Simulation summary

C18H8N4Te2 [C2/m] ((001) biaxial strain, ε = +2%) was studied in r2SCAN+D3(BJ), where its longest N–neighbour distance in the first coordination sphere equals 1.364 Å and its out-of-plane strain ε⊥ for the (001) orientation equals -0.744 %.
Within r2SCAN, In2O [Imma] is found to have a theoretical E_gap of 0.0 eV.
Within PBEsol, GdCu2O4 [I41/a] is found to have an E_form of -1.7 eV/atom.
Within r2SCAN, Zn2P2O7 [P21/c] is found to have a calculated density of 4.258 g/cm3, an avg. NN distance rNN of 1.604 Å, a lattice parameter a of 4.531 Å, a lattice parameter b of 9.753 Å, a unit cell dimension c of 5.441 Å and a conventional-cell β of 98.77 degrees. As measured, Zn2P2O7 (α, C2/c) has a density of 4.1 g/cm³ (directly measured density).
Sr2AlNbO6 [Fm-3m] was studied in LAK, where its average electron effective mass equals 0.96 mₑ.
Cd3Be2Se5 [Imm2] was studied in PBEsol, where its orientationally averaged effective hole mass (harmonic average) equals 0.281 mₑ.
MgFePd6 [P4/mmm] was studied in PET-OMat-S (machine-learned potential), where its mean atomic volume equals 15 Å³ per atom.
TaCrIr6 [P4/mmm] was studied in LDA, where its density of states within about 0.2 eV of the Fermi energy equals 0.695 states/eV per atom, its spin polarization near the Fermi level equals 39.71 % and its largest local spin magnetic moment μ_spin equals 1.676 μB.